First-principles data

* trirutile Cr2MoO6, calculated at 300 K: r2SCAN+U frequency at 50% cumulative lattice thermal conductivity for 100 nm grains 135 cm⁻¹, frequency at 90% cumulative lattice thermal conductivity for 100 nm grains 305 cm⁻¹
* tetragonal Ge1 Mg2 P4 Sn1 in I-4, CB electrons: r2SCAN+SOC maximum PF/τ at 300 K 15 ×10¹⁰ W/(m K² s), maximum PF/τ at 600 K 48 ×10¹⁰ W/(m K² s), maximum PF/τ at 900 K 80 ×10¹⁰ W/(m K² s)
* Ge2SeS in P21/m: r2SCAN meta-GGA slope of the CB edge energy vs. temperature at T = 300 K in a fixed cell -0.19 meV/K, zero-point renormalization of the conduction band minimum at fixed lattice parameters -33 meV, CBM renormalization at 300 K without thermal expansion -73 meV
* hexagonal Cu1 Ge1 S7 Y3 in P63: r2SCAN meta-GGA (remark: signs depend on the cell's orientation) second-order nonlinear coefficient d33 -3.56 pm/V, second-order nonlinear coefficient d31 -3.23 pm/V